Si_Al point defect close to the interface of amorphous Al2O3 on amorphous SiO2 (0.1 Å into the amorphous Al2O3 from interface 2, at a site bonded to 4 O, Fermi level at the VBM of amorphous Al2O3, against Si and fcc Al) was studied in HSE06 (remark: one site in one model; includes a wider rearrangement of the stack; not converged with the cell's size; a hybrid's energy for a metal is a doubtful reference; not checked against measurements), where its formation energy (q = -1) equals 6.49 eV.
The vacancy–nitrogen complex (v_O–N_O) in monoclinic hafnium oxide (on the O site with 3 Hf neighbours at a mean 2.08 Å and the O site with 3 Hf neighbours at a mean 2.08 Å, net spin 0 μB at charge +3 and 1 μB at charge +2, in a metastable form at charge +3) was studied in HISS (remark: one charge is never the lowest (negative U); this method missed its lab check), where its transition level ε(2+/3+) measured from the VBM equals 1.74 eV and its transition level ε(2+/3+) measured down from the CBM equals 4.84 eV.
the reaction HF* → F* + H* on Si-terminated tetragonal MoSi2(112) precovered with 9.7 F per nm² (1.24 nm² cell) was studied in r²SCAN+rVV10//rev-vdW-DF2 (remark: the same calculation in rev-vdW-DF2 missed its lab check on clean surfaces' barriers; the surface itself rearranges; may include a further rebuilding of the surface), where its reaction barrier measured from the adsorbed reactant equals 0.68 eV, its E_a,rev (from separately adsorbed products) equals 1.46 eV, its energy of the activated complex relative to the reactant in the gas phase equals 0.31 eV and its ΔE_a,app (covered − clean), with gas-phase reference states equals 0.28 eV.
Within r²SCAN+rVV10 on rev-vdW-DF2 geometries, an ordered monolayer of the phosphonic acid C6H2F5O3P (R-PO(OH)2 → RPO3H* + ½ H2, R = pentafluorophenyl) on bare Pt(111) (3.75 molecules per nm², 2 per cell) (remark: not checked against measurements; includes a rearrangement of the surface) is found to have a SAM formation energy per molecule vs the unfunctionalized surface and gas-phase precursor (negative if exothermic) of -1.51 eV.